Calculations on a La–Nb defect pair (La_{Hf}–Nb_{Hf}) in monoclinic HfO2 (space group P2_1/c) (charge +1, spin 1/2, about C1 symmetry, nucleus: Hf with 7 O at 2.02 to 2.50 Å, 2.5 Å from the atom with the most spin) with PBEsol on HSE06 geometries yield a Voronoi atomic spin population ρ of -0.009 electrons.
Calculations on a Cl–Ga defect pair (Cl_{C}–Ga_{Si}) in 4H-SiC (4H polytype, charge +1, spin 1/2, on the hexagonal site of C and the hexagonal site of Si, about Cs symmetry, nucleus: Cl with 3 Si at 2.22 to 2.47 Å and 1 Ga at 2.36 Å, part of the defect, 2.47 Å from the atom with the most spin) with HSE06 yield a Voronoi atomic spin population ρ of 0.021 electrons, a N_s↑ − N_s↓ in the atom's PAW sphere of 0.007 electrons, a l = 1 component of the spin population in the atom's PAW sphere of 0.005 electrons and an integrated d spin density inside the atomic PAW sphere of 0.003 electrons.